Simulation summary

LDA run on WCr3Sb8 in P422, No. 89 (remark: doubtful: it includes the strain energy of another functional's geometry) finished: ΔH_mix relative to CrSb2 (I4/mcm) and WSb2 (I4/mcm) = -2.589 meV per atom